With r2SCAN+rVV10, we obtain for Y3SbTe3 (R3m) a magnetic moment of 0.00 μB per atom.

Calculations on Ba2ZnS3 (Cmc21) with r2SCAN yield a magnetic moment of 0.00 μB per atom.

With PBEsol, we obtain for NaSr2RhO6 (P21/c) (remark: the magnetic order is undecided) a magnetic moment of 0.00 μB per atom.

With r2SCAN+U, we obtain for Fe2CrTcO6 (P1) a magnetic moment of 0.50 μB per atom.

Calculations on NbRh2Zn (Fm-3m) with r2SCAN yield a magnetic moment of 0.00 μB per atom.

Calculations on matlockite-type barium bromide fluoride with r2SCAN+rVV10 yield a magnetic moment of 0.00 μB per atom.

With r2SCAN, we obtain for AgAsSe2 (P21/c) a magnetic moment of 0.00 μB per atom.

Calculations on P4O9 (R-3c) with r2SCAN+rVV10 yield a magnetic moment of 0.00 μB per atom.

With r2SCAN, we obtain for K2LiCuO2 (Fmmm) a magnetic moment of 0.00 μB per atom.

Calculations on Pr2Co2Al (Immm) with PBE (remark: 4f moments left out) yield a magnetic moment of 0.00 μB per atom.

With r2SCAN, we obtain for SrNi2Si4 (I4/mmm) a magnetic moment of 0.00 μB per atom.

Calculations on A15 Nb3Pb with PBE yield a magnetic moment of 0.00 μB per atom.